Computed values

compound & symmetry & case & method & remark & result \\
\hline
MgCu3Ga2 & P63/mmc & Sn substituting for Mg, 1 in 6 & DFT-LDA & - & DOS within ~0.4 eV of E$_{F}$ 0.295 states/eV per atom \\
Mg4 Sr3 Y1 & P4/mmm & neutral strontium-on-yttrium antisite defect, 32-atom cell & r²SCAN & - & DOS within ~0.4 eV of E$_{F}$ 0.851 states/eV per atom \\
Co3 Ta1 Ti2 & P4/mmm & substitutional hafnium impurity at the titanium site, 1 in 8 & HSE & doubtful: the cells may be in different spin or electronic states, so their differences needn't come from the stated change & DOS within ~0.4 eV of E$_{F}$ 0.369 states/eV per atom; spin polarization P close to the Fermi level 47.19 %; total magnetic moment per cell 15.26 μB; highest spin moment of any atom 1.715 μB \\
Co9B2Si4 & I-42m & neutral Si vacancy, 30-atom cell & HSE03 & - & DOS within ~0.4 eV of E$_{F}$ 0.226 states/eV per atom; spin polarization P close to the Fermi level 1.38 %; total magnetic moment per cell 19.98 μB; highest spin moment of any atom 1.749 μB \\
In2 Ir1 Zn1 & P6$_{3}$/mmc & neutral iridium-on-indium antisite defect, 32-atom cell & HSE & - & DOS within ~0.4 eV of E$_{F}$ 0.255 states/eV per atom \\
Bi1 N2 Sc4 Sn1 & P$\bar{6}$m2 & - & HSE & - & DOS within ~0.4 eV of E$_{F}$ 0.377 states/eV per atom \\
Al1 As3 Ga7 N5 & Cm & neutral gallium-on-arsenic antisite defect (site 1 of 3), 32-atom cell & r²SCAN & - & DOS within ~0.4 eV of E$_{F}$ 0.086 states/eV per atom \\
Rh2 Ru1 Ta1 & P4/mmm & - & HSEsol & - & DOS within ~0.4 eV of E$_{F}$ 0.500 states/eV per atom \\
C2 Ge1 Pb1 Y6 & Fm$\bar{3}$m & - & mBEEF & - & DOS within ~0.4 eV of E$_{F}$ 0.436 states/eV per atom \\
ordered Zr$_{0.5}$Ti$_{0.5}$Zn$_{2}$ & F$\bar{4}$3m & substitutional lithium impurity at the zinc site, 1 in 16 & GGA-PBEsol & - & DOS within ~0.4 eV of E$_{F}$ 0.693 states/eV per atom; spin polarization P close to the Fermi level -9.35 %; highest spin moment of any atom 1.212 μB \\
AlB2-type MnB$_{2}$ & - & substitutional yttrium impurity at the manganese site, 1 in 8 & GGA-PBEsol & - & DOS within ~0.4 eV of E$_{F}$ 0.348 states/eV per atom; spin polarization P close to the Fermi level 1.04 %; total magnetic moment per cell 2.275 μB; highest spin moment of any atom 2.230 μB \\
AlB2-type TaB$_{2}$ & P6/mmm & - & WC & - & DOS within ~0.4 eV of E$_{F}$ 0.316 states/eV per atom \\
ordered Sn$_{0.5}$Si$_{3.5}$C & Cm & - & rSCAN & - & DOS within ~0.4 eV of E$_{F}$ 0.054 states/eV per atom \\
Pd1 Ta5 & P4/mmm & neutral helium interstitial, 24-atom cell & r²SCAN & - & DOS within ~0.4 eV of E$_{F}$ 0.860 states/eV per atom \\
Sc5 Te2 & Cmcm & neutral tellurium monovacancy (site 1 of 2), 28-atom cell & HSE & - & DOS within ~0.4 eV of E$_{F}$ 0.750 states/eV per atom \\
Ir1 Mg1 Pt1 Ti1 & I$\bar{4}$m2 & substitutional cobalt impurity at the platinum site, 1 in 8 & r²SCAN+rVV10 & doubtful: the average over energy may be far from the value at the Fermi level itself, and can even change the other way & DOS within ~0.4 eV of E$_{F}$ 0.299 states/eV per atom \\